When polar orthorhombic (Pca21) Hf0.5Zr0.5O2 with Al on 3.12% of the cation sites and P on 3.12% of the cation sites (stress-free, one quasi-random Hf15Zr15AlPO64 cell) is calculated with r2SCAN+rVV10, the effective CN of P is 4.0, the mean bond distance of P to its bonded neighbours is 1.554 Å, the effective CN of O is 3.1 and the mean bond distance of O to its bonded neighbours is 2.083 Å.